B2 InY in Pm-3m, in the MgY lattice
functional: DFT (PBEsol)
average DOS within approximately ±0.2 eV of the Fermi level: 0.546 states/eV per atom
mean carrier speed at the Fermi energy: 4.415 10⁵ m/s

rock-salt LaAs in Fm-3m, -1.2% biaxial strain in the (001) plane
functional: r2SCAN meta-GGA
remark: doubtful
average DOS within approximately ±0.2 eV of the Fermi level: 0.041 states/eV per atom

TiTaN2 in P-6m2
functional: DFT-LDA
average DOS within approximately ±0.2 eV of the Fermi level: 0.429 states/eV per atom
mean carrier speed at the Fermi energy: 3.935 10⁵ m/s

HgSiN2 in P3m1
functional: DFT (PBE)
remark: doubtful
average DOS within approximately ±0.2 eV of the Fermi level: 0.088 states/eV per atom

ZrTiGe2Si2 in C2, under biaxial strain of +3% in the (001) plane, other dimensions fixed
functional: LDA (VWN)
average DOS within approximately ±0.2 eV of the Fermi level: 0.374 states/eV per atom

PbGe2SnTe5 in P3m1, pressurized to 0.5 GPa
functional: r2SCAN+rVV10
remark: doubtful
average DOS within approximately ±0.2 eV of the Fermi level: 0.390 states/eV per atom

siderite (ferrous carbonate), (0001) in-plane biaxial strain of +0.8%
functional: LAK
average DOS within approximately ±0.2 eV of the Fermi level: 0.798 states/eV per atom
electron spin polarization in an energy window around EF: -100 %
maximum site-projected spin moment: 3.691 μ_B
experimental value: unstrained FeCO3 (calcite type, R-3c): ordered moment = 5 μB (for Fe, neutron diffraction)

ordered W0.625Mo0.375 in P2, pressurized to 4 GPa
functional: DFT (PBE)
average DOS within approximately ±0.2 eV of the Fermi level: 0.504 states/eV per atom

NbW2CN2 in P-6m2, (0001) in-plane biaxial strain of -1.6%
functional: SCAN
average DOS within approximately ±0.2 eV of the Fermi level: 0.271 states/eV per atom

NiAs-type PtSn in P63/mmc, -2% uniaxial strain along [11-20]
functional: DFT (PBEsol)
average DOS within approximately ±0.2 eV of the Fermi level: 0.365 states/eV per atom
mean carrier speed at the Fermi energy: 9.715 10⁵ m/s
energy difference ΔE with respect to the unstrained lattice: 1.979 meV/atom
axial stress under uniaxial loading (tensile positive): -1.623 GPa

RuNiAl2 in P4/mmm
functional: DFT (PBE)
average DOS within approximately ±0.2 eV of the Fermi level: 0.345 states/eV per atom
mean carrier speed at the Fermi energy: 5.331 10⁵ m/s

ScBN2 in P-3m1, in the AlBN2 lattice
functional: r2SCAN+rVV10
remark: doubtful
average DOS within approximately ±0.2 eV of the Fermi level: 0.500 states/eV per atom